DFT results

According to r²SCAN, In3Al2As2NP2 (Cm) has an atomic volume of 21.9 Å³ per atom. At the HSE06 level, Ti3Pt4 (#139) (uniaxial ε_[100] = +1.6%, ε⊥ = 0) shows an electronic density of states near the Fermi level (within about 0.2 eV) of 0.487 states/eV per atom, an elastic strain energy of 3.130 meV/atom and a σ_uniaxial (tensile > 0) of 3.897 GPa. At the AM05 level, Cs2BaSrF6 (#225) (remark: doubtful) shows a directionally averaged hole effective mass (harmonic mean) of 1.428 m_0. According to PBEsol, K2Na2MgZn3P4 (Fmm2) has an atomic volume of 21.1 Å³ per atom. At the HSE06 level, NbV2MoB4 (Amm2) shows a calculated band gap of 0.00 eV. At the PBEsol level, Zr3TaC2N2 (R-3m) shows a lowest ω_opt(Γ) (< 0 if imaginary) of 116.0 cm⁻¹. At the PET-MAD-S 1.6 (machine-learned potential) level, Y2AlInO6 (#8) (-3% isotropic strain within the (100) plane) shows an atomic volume of 12.4 Å³ per atom. At the PBEsol level, HfRu4Pt (F-43m) shows a lowest ω_opt(Γ) (< 0 if imaginary) of -78.44 cm⁻¹. At the PBEsol level, HfTiCu (I4mm) (-1.5% uniaxial strain along [100]) (remark: without LO-TO splitting) shows a highest Γ-point phonon frequency of 248 cm⁻¹. According to WC, SnPb3CGe3 (#156) (remark: doubtful: it includes the strain energy of another functional's geometry) has a formation energy of 0.65 eV/atom. According to r²SCAN, Zn3BiI3 (#6) (remark: without LO-TO splitting) has a highest Γ-point phonon frequency of 213 cm⁻¹. According to PBEsol, ZrTaTi2Si4 (#6) has a bulk modulus of 168 GPa. According to HSE06, Mg3Hg3Se2S4 (#8) (remark: without LO-TO splitting) has a highest Γ-point phonon frequency of 346 cm⁻¹. At the r2SCAN+rVV10 level, NaAg3ZrSe4 (#215) shows a me* of 0.29 m_0. According to AM05, Mo2Al (P63/mmc) has an electronic density of states near the Fermi level (within about 0.2 eV) of 0.841 states/eV per atom. At the r²SCAN level, GaAl6P2As5 (#160) shows a me* of 0.33 m_0. According to PET-OMat-S (machine-learned potential), ZrTi2Pt3Si3 (#156) (-2% isotropic strain within the (0001) plane) has an atomic volume of 17.4 Å³ per atom. At the LDA level, ZrTiLiIn (#99) shows an electronic density of states near the Fermi level (within about 0.2 eV) of 0.547 states/eV per atom. At the r²SCAN level, ordered SnSe0.5S1.5 (#166) shows an atomic volume of 24.6 Å³ per atom. According to PBEsol, HfMoB2 (#38) (fixed TaMoB2 cell) has a λ of 0.117 and a conduction-electron mean free path at 300 K of 26.23 nm. At the PBEsol level, ordered Mg0.5Zn0.5Pd (#65) shows an atomic volume of 14.4 Å³ per atom. At the r²SCAN level, SnPbTe2 (#123) shows an alloy formation enthalpy from the Fm-3m parent compounds PbTe and SnTe of 7.278 meV/atom. At the LDA level, Ge3P4 (#215) shows an atomic volume of 19.1 Å³ per atom. According to LDA (VWN), PdIn (P63/mmc) (on the lattice of AuIn) has an electronic density of states near the Fermi level (within about 0.2 eV) of 0.377 states/eV per atom and a mean Fermi velocity ⟨vF⟩ of 8.313 10⁵ m/s. At the Stillinger-Weber (force field) level, Hg4CdSe2Te3 (#44) (+1% isotropic strain within the (010) plane) shows a lowest ω_opt(Γ) (< 0 if imaginary) of 32.11 cm⁻¹. At the HSE06 level, CsI2 (C2/m) shows a calculated band gap of 2.30 eV. At the PET-OMat-S (machine-learned potential) level, NiCo2SiGe (P-6m2) (at 6 GPa) shows an atomic volume of 12.0 Å³ per atom. According to mBEEF, Sr5Bi2O2 (#123) has a me* of 0.20 m_0. At the r²SCAN level, Y2PtZn (#123) shows a lowest ω_opt(Γ) (< 0 if imaginary) of 85.84 cm⁻¹. At the AM05 level, 4H-ZnS (-2.4% strain applied along the [11-20] axis) shows a calculated band gap of 2.14 eV. In the lab, unstrained ZnS (4H, P63mc) shows a band gap of 3.85 eV. At the PBEsol level, Cs2CaGeCl6 (#225) shows a me* of 0.53 m_0. According to PET-OMAD-S (machine-learned potential), CsRbTeSe (#156) has a formation energy of -0.88 eV/atom.